Computed values

Task: estimate the r²SCAN+rVV10 result for an isolated slab with 6 metal-atom layers built from bulk ferroelectric Pca21 HfO₂ in the (010) orientation (P ∥ c, 2 H₂O(ads) per face, 26 Å² cell) (remark: not checked against measurements).
Answer: polar displacement in the middle of the film as a fraction of the bulk value, along the bulk displacement direction 106 %, magnitude of the in-plane cation–anion polar displacement at the film center 0.306 Å and absolute out-of-plane polar displacement of the cations with respect to the anions at mid-film 0.000 Å

Task: estimate the r²SCAN+rVV10 result for an isolated slab with 6 metal-atom layers built from bulk ferroelectric Pca21 Hf₀.₅Zr₀.₅O₂ in the (010) orientation (pristine surfaces, applied biaxial strain -1.5%, c-axis polarization, Hf and Zr occupying alternate cation planes) (remark: not checked against measurements).
Answer: polar displacement in the middle of the film as a fraction of the bulk value, along the bulk displacement direction 106 %, magnitude of the in-plane cation–anion polar displacement at the film center 0.321 Å and absolute out-of-plane polar displacement of the cations with respect to the anions at mid-film 0.000 Å

Q: What does r²SCAN+rVV10 give for an isolated slab with 8 metal-atom layers built from bulk ferroelectric Pca21 ZrO₂ in the (011) orientation (P ∥ c, 5 H₂O(ads) per face, 38 Å² cell) (remark: not checked against measurements)?
A: The polar displacement in the middle of the film as a fraction of the bulk value, along the bulk displacement direction is 65 %, the magnitude of the in-plane cation–anion polar displacement at the film center is 0.197 Å and the polar cation shift u_⊥ w.r.t. anions (film center, toward the + face) is 0.069 Å.